Simulation summary

According to r2SCAN, a Zn atom (bonded to 4 O; 3.24 Å from the defect) at interstitial H (charge +1; as a hydroxyl; nearest metals In at 2.4 Å, In at 2.6 Å, Ga at 2.9 Å, Ga at 3.0 Å and Zn at 3.2 Å) in InGaZnO₄ (amorphous, low density, 5.24 g/cm³) (remark: such values missed their lab check; a learned potential made the glass) has a ⁶⁷Zn quadrupole coupling constant (C_Q) of 22.7 MHz and a ηQ of 0.33.
At the LAK on r2SCAN geometries level, a Zn atom (bonded to 4 O; 3.77 Å from the defect) at an O vacancy holding two H (charge 0; as two H on metals; the missing O was bonded to 2 Ga and 1 Zn; nearest metals Zn at 1.9 Å, Ga at 1.9 Å, Ga at 2.1 Å, Ga at 3.0 Å and Ga at 3.1 Å) in amorphous indium gallium zinc oxide with an atomic ratio of In:Ga:Zn = 1:1:4 (remark: such values missed their lab check; a learned potential made the glass; includes a lasting rearrangement of the glass) shows a ⁶⁷Zn quadrupole coupling constant (C_Q) of 26.8 MHz.
According to LAK on r2SCAN geometries, a Zn atom (bonded to 4 O; 2.66 Å from the defect) at interstitial H (charge -1; as H on metal; nearest metals Zn at 1.7 Å, Zn at 1.7 Å, Zn at 2.6 Å, Zn at 2.6 Å and Zn at 2.7 Å) in amorphous In-Zn-O with In:Zn = 1:3 (remark: such values missed their lab check; a learned potential made the glass; usually not the lowest form at this charge) has a ⁶⁷Zn quadrupole coupling constant (C_Q) of 14.7 MHz.
At the LAK on r2SCAN geometries level, a Zn atom (bonded to 4 O at 1.93 to 1.97 Å) in amorphous indium gallium zinc oxide with an atomic ratio of In:Ga:Zn = 1:3:6 (quenched, defect-free, sample ID 3) (remark: such values missed their lab check; a learned potential made the glass) shows a ⁶⁷Zn quadrupole coupling constant (C_Q) of 13.2 MHz.
According to LAK on r2SCAN geometries, a Zn atom (bonded to 4 O; 2.91 Å from the defect) at an O vacancy (charge +2; the missing O was bonded to 2 In, 1 Ga and 1 Zn; nearest metals In at 2.1 Å, In at 2.3 Å, Ga at 2.4 Å, Zn at 2.9 Å and Ga at 3.3 Å) in amorphous indium gallium zinc oxide with an atomic ratio of In:Ga:Zn = 3:1:2 (remark: such values missed their lab check; a learned potential made the glass; includes a lasting rearrangement of the glass) has a ⁶⁷Zn quadrupole coupling constant (C_Q) of -32.2 MHz.